Computed values

ordered CdS₀.₅Te₀.₂₅Se₀.₂₅ in P4mm by rVV10 → density of states at the Fermi level 0.126 states/eV per atom
rock salt TaC in Fm3̄m by revPBE → density of states at the Fermi level 0.331 states/eV per atom, mean Fermi velocity ⟨v_F⟩ 9.469 10⁵ m/s
delta-TaN in Fm3̄m by GGA-PBE → density of states at the Fermi level 0.428 states/eV per atom, mean Fermi velocity ⟨v_F⟩ 9.282 10⁵ m/s, isotropic shear modulus μ (Hill approximation) 114.4 GPa, E_VRH 307.8 GPa, C11 708.1 GPa, C12 143.8 GPa [lab value: TaN (hcp): Young's modulus = 575.6 GPa]
Ca₂TiMoO₆ in P4/mmm, in the Ca₂TiMnO₆ lattice by WC → density of states at the Fermi level 0.238 states/eV per atom
LaCo2As2 in I4/mmm, +3% biaxial strain in the (001) plane by DFT-LDA → density of states at the Fermi level 0.594 states/eV per atom, spin polarization P close to the Fermi level -27.24 %, maximum local spin moment 0.849 μB, half-trace of the in-plane stress tensor (compression negative) 5.753 GPa
BePr₃PTe₄ in P4̄3m by GGA-PBEsol → density of states at the Fermi level 3.447 states/eV per atom, spin polarization P close to the Fermi level 99.97 %, maximum local spin moment 1.989 μB
ordered FeSe₀.₂₅Te₀.₇₅ in P3m1, in the Mn₄SeTe₃ lattice by GGA-PBE → density of states at the Fermi level 1.249 states/eV per atom, maximum local spin moment 3.067 μB
FeMoPBi in P3m1 by r²SCAN → density of states at the Fermi level 0.680 states/eV per atom, mean Fermi velocity ⟨v_F⟩ 3.059 10⁵ m/s, spin polarization P close to the Fermi level -52.49 %, maximum local spin moment 1.879 μB